Calculated properties

Task: estimate the r2SCAN+rVV10 result for In3P2 (Cm, monoclinic) (ISPIN = 1).
Answer: density ρ 5.24 g/cm^3, atomisation energy per atom 3.28 eV atom⁻¹ and density of states at the Fermi level 0.093 per eV per atom

Task: estimate the r2SCAN meta-GGA result for OsBa2C2 (I4/mmm, tetragonal).
Answer: density ρ 6.44 g/cm^3, energy above the lowest-energy combination of other phases 654 meV per atom, atomisation energy per atom 4.92 eV atom⁻¹ and density of states at the Fermi level 0.14 per eV per atom

Q: What does r2SCAN meta-GGA give for Mn2AsTe (P-6m2, hexagonal)?
A: The density ρ is 6.22 g/cm^3, the energy above the lowest-energy combination of other phases is 124 meV per atom, the atomisation energy per atom is 3.30 eV atom⁻¹ and the density of states at the Fermi level is 0.41 per eV per atom.

Q: What does r2SCAN+U give for Cs4Mn3AsF15 (P4/nmm, tetragonal)?
A: The density ρ is 4.44 g/cm^3 and the energy above the lowest-energy combination of other phases is 44 meV per atom.

Task: estimate the r2SCAN meta-GGA result for Sc2Mn2S5 (P2/m, monoclinic).
Answer: density ρ 3.29 g/cm^3, energy above the lowest-energy combination of other phases 24 meV per atom and atomisation energy per atom 4.96 eV atom⁻¹

Task: estimate the r2SCAN+rVV10 result for PtNiS2 (P2/m, monoclinic).
Answer: density ρ 8.42 g/cm^3, energy above the lowest-energy combination of other phases 23 meV per atom and atomisation energy per atom 4.78 eV atom⁻¹

Task: estimate the r2SCAN meta-GGA result for LiBC (I41md, tetragonal).
Answer: density ρ 2.43 g/cm^3, energy above the lowest-energy combination of other phases 395 meV per atom, atomisation energy per atom 5.18 eV atom⁻¹ and density of states at the Fermi level 0.12 per eV per atom

Task: estimate the r2SCAN meta-GGA result for WBaO3 (Pm-3m, cubic).
Answer: density ρ 9.21 g/cm^3, energy above the lowest-energy combination of other phases 145 meV per atom, atomisation energy per atom 6.28 eV atom⁻¹ and density of states at the Fermi level 0.27 per eV per atom

Task: estimate the r2SCAN meta-GGA result for Ce2Fe6Be11 (R-3m).
Answer: density ρ 5.55 g/cm^3, energy above the lowest-energy combination of other phases 197 meV per atom, atomisation energy per atom 4.10 eV atom⁻¹ and density of states at the Fermi level 0.59 per eV per atom

Task: estimate the r2SCAN meta-GGA result for Cu5Ir3 (P63/mmc, hexagonal).
Answer: density ρ 14.51 g/cm^3, energy above the lowest-energy combination of other phases 105 meV per atom, atomisation energy per atom 5.00 eV atom⁻¹ and density of states at the Fermi level 0.72 per eV per atom

Task: estimate the r2SCAN+U+rVV10 result for Mo2NiO7 (Pbcn, orthorhombic).
Answer: density ρ 5.23 g/cm^3 and energy above the lowest-energy combination of other phases 87 meV per atom

Q: What does r2SCAN meta-GGA give for β-Ga2MnS4?
A: The density ρ is 3.52 g/cm^3, the energy above the lowest-energy combination of other phases is -12 meV per atom and the atomisation energy per atom is 3.88 eV atom⁻¹.
In experiments on it, the density is 3.54 g/cm³ (β, quenched from 950-1000 C, X-ray density).

Q: What does r2SCAN meta-GGA give for Mo3WN6 (R3, rhombohedral)?
A: The density ρ is 8.50 g/cm^3, the energy above the lowest-energy combination of other phases is 184 meV per atom, the atomisation energy per atom is 5.71 eV atom⁻¹ and the density of states at the Fermi level is 0.52 per eV per atom.

Task: estimate the r2SCAN+rVV10 result for VNbS4 (Pmma, orthorhombic).
Answer: density ρ 4.00 g/cm^3, energy above the lowest-energy combination of other phases 40 meV per atom and atomisation energy per atom 5.13 eV atom⁻¹

Task: estimate the r2SCAN+rVV10 result for MgLi2As2 (C2/m, monoclinic).
Answer: density ρ 3.62 g/cm^3, atomisation energy per atom 2.89 eV atom⁻¹ and density of states at the Fermi level 0.012 per eV per atom

Task: estimate the r2SCAN+rVV10 result for SnSc2Au2S4 (Cm, monoclinic).
Answer: density ρ 6.50 g/cm^3, energy above the lowest-energy combination of other phases 51 meV per atom, atomisation energy per atom 4.83 eV atom⁻¹ and density of states at the Fermi level 0.09 per eV per atom

Task: estimate the r2SCAN+rVV10 result for TeS2 (C2).
Answer: density ρ 3.94 g/cm^3, energy above the lowest-energy combination of other phases 52 meV per atom and atomisation energy per atom 2.83 eV atom⁻¹

Q: What does r2SCAN+rVV10 give for CoCr2VAs3 (C2/m, monoclinic)?
A: The density ρ is 6.92 g/cm^3, the energy above the lowest-energy combination of other phases is 35 meV per atom, the atomisation energy per atom is 4.20 eV atom⁻¹ and the density of states at the Fermi level is 0.39 per eV per atom.

Task: estimate the r2SCAN meta-GGA result for In8C (R-3m, rhombohedral).
Answer: density ρ 6.91 g/cm^3, energy above the lowest-energy combination of other phases 283 meV per atom, atomisation energy per atom 2.70 eV atom⁻¹ and density of states at the Fermi level 0.37 per eV per atom

Task: estimate the r2SCAN+U+rVV10 result for Ta3FeO6F6 (R3m, rhombohedral).
Answer: density ρ 4.56 g/cm^3

Q: What does r2SCAN meta-GGA give for TaHf2MnN5 (P-1, triclinic)?
A: The density ρ is 9.72 g/cm^3 and the energy above the lowest-energy combination of other phases is 37 meV per atom.

Q: What does r2SCAN meta-GGA give for Zn2ScGe3 (P3m1, trigonal)?
A: The density ρ is 5.73 g/cm^3, the energy above the lowest-energy combination of other phases is 52 meV per atom, the atomisation energy per atom is 3.37 eV atom⁻¹ and the density of states at the Fermi level is 0.17 per eV per atom.

Q: What does r2SCAN meta-GGA give for Ca3Sb (Cmcm)?
A: The density ρ is 2.89 g/cm^3, the energy above the lowest-energy combination of other phases is 9 meV per atom, the atomisation energy per atom is 2.99 eV atom⁻¹ and the density of states at the Fermi level is 0.14 per eV per atom.

Q: What does r2SCAN meta-GGA give for W2Tl2O7 (P-1, triclinic)?
A: The density ρ is 7.26 g/cm^3, the energy above the lowest-energy combination of other phases is 61 meV per atom and the atomisation energy per atom is 5.56 eV atom⁻¹.